ordered AlP$_{0.4}$As$_{0.6}$ (space group R3m, no. 160) by GFN1-xTB (tight binding) → atomic volume 21.5 Å3/atom
Zr2Nb2Si3Ge (space group Pm) by PET-MAD-S 1.6 (machine-learned potential) (remark: without LO-TO splitting) → highest phonon wavenumber at q = 0 (without LO–TO splitting) 427 cm-1
Hf$_{2}$CaPbO$_{6}$ (space group P4/mmm, no. 123) by GGA-PBE → ρ 8.274 g/cc, mean nearest-neighbour (NN) spacing 2.231 Å, cell length a 5.836 Å, c-axis length 4.126 Å, average Pb-site bond length (12 nearest neighbors) 2.939 Å
LaLuTa2O8 (space group C2), +2% biaxial strain in the (001) plane by GGA-PBE → reciprocal of the direction-averaged inverse hole effective mass 1.855 m₀, E$_{strain}$ 5.181 meV atom⁻¹, mean in-plane stress σ$_{∥}$ (positive = tensile) 3.138 GPa
PbZnS2 (space group R-3m) by rev-vdW-DF2 → atomic volume 25.5 Å3/atom
CrVTi$_{4}$C$_{4}$ (space group C2/m, no. 12), ε$_{biax}$ = -3.6% in the (001) plane by DFT-LDA → maximum first-shell C–neighbour separation r$_{max}$ 2.032 Å, perpendicular strain ε$_{⊥}$ along the (001) normal 1.884 %
scandium(III) nitride (space group P6$_{3}$mc, no. 186), in the unit cell of InN by GGA-PBEsol → calculated minimum direct band gap 2.841 eV; vs expt.: unstrained ScN (rock-salt, Fm-3m): smallest direct gap = 2.1 eV
Mg2CdZnO4 (space group P4mm) by GGA-PBE → electron effective mass 0.24 m₀
C15 ScAl2 (space group Fd-3m) by GGA-PBE → heat of formation -0.49 eV per atom; vs expt.: formation enthalpy = -141.6 kJ/mol (reaction calorimetry)
Si$_{6}$GeC$_{5}$ (space group P31m, no. 157) by LAK (remark: doubtful) → electron effective mass 0.33 m₀
MgZnO2 (space group Pm), -2.25% biaxial strain in the (001) plane, other dimensions held by rigid-ion Morse (force field) → E$_{strain}$ 10.96 meV atom⁻¹, mean in-plane stress σ$_{∥}$ (positive = tensile) -6.900 GPa
GeSi$_{2}$O$_{6}$ (space group C222, no. 21), pressurized to 4 GPa by HSE03 → calculated band gap 6.08 eV